Calculated properties

* disordered RuO2 layer on Ru(0001), with 3.8 OH per nm² (a model of ruthenium's native oxide), reaction [C4H9S]* + Ru(EtCp)2 → EtCp* + [C4H9S]Ru(EtCp) (Ru(EtCp)2 = bis(ethylcyclopentadienyl)ruthenium) at a full inhibitor layer of butanethiol (bound by BuSH + OH* → C4H9S* + H2O; 3.8 per nm²), less one molecule per cell,, 1.57 nm² surface unit cell: r²SCAN+rVV10 (remark: not checked against measurements; from a constrained structure, not a true saddle; one patch of a glass that a learned potential made; the reference layer relaxed to a lower form) surface reaction barrier starting from the adsorbed state 2.98 eV
* amorphous SiO2 with a surface F density of 4.1 nm⁻², reaction MoOCl4 → MoOCl4* (with its Mo=O added across a bond of the surface's Si, which opens), 1.45 nm² surface unit cell: r²SCAN+rVV10 (remark: this method missed its lab check on barriers; a higher saddle may lie on the way; one patch of a glass that a learned potential made; the slab has a lower form) surface reaction barrier starting from the adsorbed state 1.31 eV, ΔE_TS (vs. separated reactants) 0.62 eV
* clean (0001) facet of Ru, reaction C2H5S* + H2 → C2H6S + H* at a full inhibitor layer of diethyl sulfide (bound by Et2S → C2H5S* + C2H5*; 2.5 per nm²), 1.57 nm² surface unit cell: optB88-vdW//r²SCAN+rVV10 (remark: r2SCAN+rVV10 missed its lab check on layers' densities and losses; a bond of the adsorbed molecule is much longer than in the gas; the reference surface relaxed to a lower form) surface reaction barrier starting from the adsorbed state 1.18 eV
* hydroxylated monoclinic ZrO2(-111), with 4.5 bridging OH per nm², reaction Ru(C6H6)(chd) → Ru(C6H6)* + chd (Ru(C6H6)(chd) = (benzene)(1,3-cyclohexadiene)ruthenium), 1.33 nm² cell: r²SCAN+rVV10 (remark: this method missed its lab check on barriers; a lower path may exist) surface reaction barrier starting from the adsorbed state 2.10 eV, ΔE_TS (vs. separated reactants) 1.11 eV
* hydroxylated h-La2O3(0001) with 10.0 OH nm⁻², reaction O-H* + RuO4 → O-RuO3(OH)*, 1.20 nm² surface unit cell: optB88-vdW//r²SCAN+rVV10 (remark: r2SCAN+rVV10 missed its lab check on barriers; an electron probably moves on adsorption; its electronic state is in doubt; the slab has a lower form; the surface has many forms, and lower ones may exist) surface reaction barrier starting from the adsorbed state 0.53 eV
* amorphous Si3N4 with 4.3 NH2 and 4.3 NH per nm², carrying the product of Ru(PhEt)(Et-chd) → Ru(PhEt)* + Et-chd, reaction Ru(PhEt)* + H2 → RuH(PhEt·H)*, 1.16 nm² surface unit cell: rev-vdW-DF2//r²SCAN+rVV10 (remark: not checked against measurements; a lower path may exist; a spin crossing wasn't calculated; includes a rearrangement of the surface; its edge-sharing tetrahedra may be unusually reactive; its electronic state is in doubt; one patch of a glass that a learned potential made; the precursor's own reaction is doubtful; the reference surface relaxed to a lower form; the slab has a lower form; the surface rearranged as it relaxed) surface reaction barrier starting from the adsorbed state 0.37 eV
* amorphous HfO2 with 6.7×10¹⁴ OH/cm², reaction O-H* + Hf(OiPr)4 → O-Hf(OiPr)3* + iPrOH (Hf(OiPr)4 = tetraisopropoxohafnium), 2.39 nm² surface unit cell: HSE06-D3(BJ)//r²SCAN+rVV10 (remark: r2SCAN+rVV10 missed its lab check on barriers; one patch of a glass that a learned potential made) surface reaction barrier starting from the adsorbed state 0.81 eV, ΔE_TS (vs. separated reactants) -2.70 eV
* clean (111) facet of Pt, reaction C2H5O* + H2O → EtOH + OH* at a full inhibitor layer of ethanol (bound by EtOH → C2H5O* + ½ H2; 4.2 per nm²), 1.67 nm² surface unit cell: r²SCAN+rVV10 (remark: this method missed its lab check on layers' densities and losses; other bonds change too) surface reaction barrier starting from the adsorbed state 1.39 eV, ΔE_TS (vs. separated reactants) 0.65 eV, reaction energy to the adsorbed products, relative to the separated reactants -0.20 eV, reaction energy from the separated reactants to the separated products 0.74 eV, energy required to desorb the gaseous product 0.95 eV
* W(110)-(2×1)-O (0.5 ML, threefold hollow sites), reaction Ru(EtCp)2 → Ru(EtCp)* + EtCp* (Ru(EtCp)2 = bis(ethylcyclopentadienyl)ruthenium), 1.13 nm² surface unit cell: optB88-vdW//r²SCAN+rVV10 (remark: r2SCAN+rVV10 missed its lab check on barriers; the saddle covers only part of the step) surface reaction barrier starting from the adsorbed state 1.24 eV, ΔE_TS (vs. separated reactants) 0.17 eV
* NH2- and H-passivated Si(100)-(2×1) with one of each on every dimer and the NH2 groups lined up on a single side of the row, reaction N-H* + MoOCl4 → N-MoOCl3* + HCl, 1.18 nm² surface unit cell: optB88-vdW//r²SCAN+rVV10 (remark: r2SCAN+rVV10 missed its lab check on barriers; an electron probably moves on adsorption; the path was followed in a higher electronic state) surface reaction barrier starting from the adsorbed state 0.68 eV
* Mo(110)-(2×1)-O (0.5 ML, threefold hollow sites), reaction Ru(tmm)(CO)3 → RuC6H6O2* + CO* (Ru(tmm)(CO)3 = tricarbonyl(trimethylenemethane)ruthenium), 1.12 nm² surface unit cell: r²SCAN+rVV10 (remark: this method missed its lab check on barriers; a lower, reacted state exists) surface reaction barrier starting from the adsorbed state 0.55 eV
* O-terminated TiN(111) with 1 ML O on the sites of the next N layer and H on 1/3 of the O atoms, reaction O-H* + Ru(cymene)(chd) → O-Ru(chd)(cymene·H)* (Ru(cymene)(chd) = (1,3-cyclohexadiene)(p-cymene)ruthenium), 0.93 nm² surface unit cell: rev-vdW-DF2//r²SCAN+rVV10 (remark: r2SCAN+rVV10 missed its lab check on barriers; crowded by its periodic images; from a constrained structure, not a true saddle) surface reaction barrier starting from the adsorbed state 1.40 eV
* bare cubic TaN(100), distorted, reaction HfCp(OMe)3 → C8H13HfO3* + H* (by C-H scission, with the H going to the surface's N; HfCp(OMe)3 = (cyclopentadienyl)trimethoxohafnium), 1.54 nm² cell: r²SCAN+rVV10 (remark: this method missed its lab check on barriers; the ideal slab's distortion is peculiar to this cell) surface reaction barrier starting from the adsorbed state 1.29 eV
* clean (0001) facet of Co, reaction MoCl5 → MoCl4* + Cl* at a full inhibitor layer of butanal (bound by butanal → C4H7O* + ½ H2; 6.1 per nm²), 1.47 nm² surface unit cell: rev-vdW-DF2//r²SCAN+rVV10 (remark: not checked against measurements; an unconfirmed saddle; the adsorbed precursor is ionized, so this holds only at about one per cell; the inhibitors move aside, over an unknown barrier) surface reaction barrier starting from the adsorbed state 2.32 eV
* clean NiAl(110), reaction HfCp(NMe2)3 → C11H22HfN3* + H* (by C-H scission; HfCp(NMe2)3 = (cyclopentadienyl)tris(dimethylamido)hafnium), 0.92 nm² surface unit cell: rev-vdW-DF2//r²SCAN+rVV10 (remark: r2SCAN+rVV10 missed its lab check on barriers; crowded by its periodic images) surface reaction barrier starting from the adsorbed state 1.26 eV
* clean (111) facet of Cu, reaction C12H28NSi* + H2O → SiMe2(nOct)(NMe2) + OH* at a full inhibitor layer of (dimethylamino)dimethyl(octyl)silane (bound by SiMe2(nOct)(NMe2) → SiC12H28N* + ½ H2; 1.3 per nm²), 1.48 nm² surface unit cell: optB88-vdW//r²SCAN+rVV10 (remark: r2SCAN+rVV10 missed its lab check on layers' densities and losses; crowded by its periodic images) surface reaction barrier starting from the adsorbed state 0.94 eV, ΔE_TS (vs. separated reactants) 0.62 eV
* amorphous Al2O3 with 7.2 OH per nm², carrying the product of O-H* + MoCp2H2 → O-MoH2(C5H5)* + CpH, reaction MoH2(C5H5)* + H2 → MoH3* + CpH, 1.11 nm² surface unit cell: ωB97M-V//r²SCAN+rVV10 (remark: not checked against measurements; a lower path may exist; a spin crossing wasn't calculated; one patch of a glass that a learned potential made; the slab has a lower form) surface reaction barrier starting from the adsorbed state 1.73 eV, ΔE_TS (vs. separated reactants) 1.61 eV
* GaN(0001) with a mixed 3:1 OH:H2O termination, one group on every top Ga atom, reaction Mo(CO)6 → Mo(CO)5* + CO, 1.05 nm² surface unit cell: ωB97M-V//r²SCAN+rVV10 (remark: r2SCAN+rVV10 missed its lab check on barriers; the polar slab has an unscreened field; the slab has a lower form) surface reaction barrier starting from the adsorbed state 1.33 eV, ΔE_TS (vs. separated reactants) 0.89 eV
* hydroxylated wurtzite ZnO(0001) (5.6 bridging OH/nm²), reaction [C6H5N]H* + MoCl5 → [C6H5N]MoCl4* + HCl at a full inhibitor layer of aniline (bound by aniline + OH* → C6H6N* + H2O; 4.9 per nm²), 1.44 nm² surface unit cell: r²SCAN+rVV10 (remark: not checked against measurements; from a constrained structure, not a true saddle; the adsorbed precursor is ionized, so this holds only at about one per cell; the polar slab has an unscreened field) surface reaction barrier starting from the adsorbed state 4.16 eV
* a-WO3 (4.1 OH nm⁻²), modelling the native oxide of tungsten, bearing the surface product of O-H* + MoOF4 → O-MoOF3* + HF, reaction MoOF3* + H2 → MoHOF2* + HF, 1.46 nm² surface unit cell: HSE06-D3(BJ)//r²SCAN+rVV10 (remark: not checked against measurements; one patch of a glass that a learned potential made; the precursor's own reaction is doubtful) surface reaction barrier starting from the adsorbed state 1.44 eV, ΔE_TS (vs. separated reactants) 1.41 eV, reaction energy to the adsorbed products, relative to the separated reactants 1.07 eV, reaction energy from the separated reactants to the separated products 1.46 eV, overall reaction energy, separated reactants to separated products (annealed surface) 1.13 eV, energy required to desorb the gaseous product 0.39 eV
* Si0.5Ge0.5(100)-(2×1):Cl (1 Cl per dimer atom), reaction Cl* + SiH3Cl → H* + SiH2Cl2, 1.22 nm² surface unit cell: ωB97M-V//r²SCAN+rVV10 (remark: r2SCAN+rVV10 missed its lab check on barriers; one random arrangement of the alloy) surface reaction barrier starting from the adsorbed state 1.55 eV, ΔE_TS (vs. separated reactants) 1.32 eV
* bare NiSi(010), in the setting Pnma, whose b is the shortest axis, reaction Hf(NMe2)4 → C8H23HfN4* + H* (by C-H scission; Hf(NMe2)4 = tetrakis(dimethylamido)hafnium) at a full inhibitor layer of butanethiol (bound by BuSH → C4H9S* + H*; 4.4 per nm²), 1.13 nm² cell: rev-vdW-DF2//r²SCAN+rVV10 (remark: not checked against measurements; crowded by its periodic images; the slab has a lower form) surface reaction barrier starting from the adsorbed state 2.73 eV
* bare W-terminated (0001) surface of WC, reaction Hf(NEtMe)4 → Hf(NEtMe)3* + NEtMe* (Hf(NEtMe)4 = tetrakis(ethylmethylamido)hafnium), 0.88 nm² surface unit cell: r²SCAN+rVV10 (remark: this method missed its lab check on barriers; a lower, reacted state exists; crowded by its periodic images) surface reaction barrier starting from the adsorbed state 0.89 eV
* Mo native oxide, modeled as a-MoO3 with 4.1 OH/nm², reaction Ru(PhEt)(Et-chd) → C16H21Ru* + H* (by C-H scission; Ru(PhEt)(Et-chd) = (1-ethyl-1,4-cyclohexadiene)(ethylbenzene)ruthenium), 1.46 nm² surface unit cell: r²SCAN+rVV10 (remark: this method missed its lab check on barriers; a lower path may exist; from a constrained structure, not a true saddle; its electronic state is in doubt; one patch of a glass that a learned potential made) surface reaction barrier starting from the adsorbed state 1.67 eV, ΔE_TS (vs. separated reactants) -0.66 eV